Computed values

Crystal & System & Theory & Remark & Result \\
\hline
otherwise H-covered AlN(0001) & reaction N2H4(g) + C2H5* → N2H3* + C2H6(g) (exchange with a surface group; the molecule's H atom bonds to the surface group's C atom, and the rest of the molecule stays on the surface) at a surface Al atom, H on three top atoms in four, a neighbouring Al bears H, 1.00 nm² cell & HSE06-D3(BJ)//r²SCAN+rVV10 & its k-points omit Γ, so the gap may be too wide; the surface rearranged as it relaxed & slab LUMO energy relative to vacuum after the reaction step (any gaseous product removed) -2.70 eV \\
OH-terminated α-cristobalite SiO2(101) with 4.9 OH nm⁻² as single silanols & reaction Y-O-H* + Ti(OMe)4 → Y-O-Ti(OMe)3* + MeOH (next cycle's ligand exchange; following O-H* + YCp3 → O-Y(C5H5)2* + CpH and then O-Y(C5H5)2* + H2O → O-Y(C5H5)(OH)* + CpH and then O-Y(C5H5)(OH)* + H2O → O-Y(OH)2* + CpH; the grafted Y is bonded to three O and one OH of the surface), 1.63 nm² surface cell & HSE06-D3(BJ)//r²SCAN+rVV10 & a surface group had already gained or lost an atom, unlike in the equation; the reference surface relaxed to a lower form; the starting fragment isn't quite the equation's & slab LUMO energy relative to vacuum after the reaction step (any gaseous product removed) -1.34 eV \\
Si(100)-2×1 fully terminated by H–Si–Si–H dimers & reaction Si-H* + GaMe3 → Si-Me* + GaHMe2 (ligand's swap with surface hydrogen), 1.18 nm² surface cell & HSE06-D3(BJ)//r²SCAN+rVV10 & its k-points omit Γ, so the gap may be too wide & slab LUMO energy relative to vacuum after the reaction step (any gaseous product removed) -3.23 eV \\
OH/NH-terminated β-Si3N4(0001) (6.0 OH/nm², 6.0 NH/nm²) & etch step (*N)2(*NH)Si(OH) + H2O(g) + H2O(g) → (*N)2Si(OH)2···*NH2 + H2O(g) (H2O adding across the Si-N back bond (to *NH), with a second H2O as the proton's relay), 1.50 nm² supercell & r²SCAN+rVV10 & one edge is a state of the slab's back; the surface is metastable, as it has a lower form & lowest unoccupied energy level of the slab relative to vacuum after the reaction step and removal of any gaseous product -1.52 eV \\
H-terminated Ge(111) (one H per surface Ge atom) & etch step (*Ge)GeHF2 + H2O(g) → *GeH + GeHF2(OH)(g) (H2O breaking the last Ge-Ge back bond), 1.25 nm² supercell & r²SCAN+rVV10 & its k-points omit Γ, so the gap may be too wide & lowest unoccupied energy level of the slab relative to vacuum after the reaction step and removal of any gaseous product -3.20 eV \\
hydroxylated monoclinic HfO2(001), with 7.6 bridging OH per nm² & reaction O-H* + O-InMe2* → (O)2InMe* + CH4 (later ligand exchange; following O-H* + InMe3 → O-InMe2* + CH4; the grafted In is bonded to two O of the surface), 1.06 nm² cell & HSE06-D3(BJ)//r²SCAN+rVV10 & - & slab LUMO energy relative to vacuum after the reaction step (any gaseous product removed) -1.42 eV \\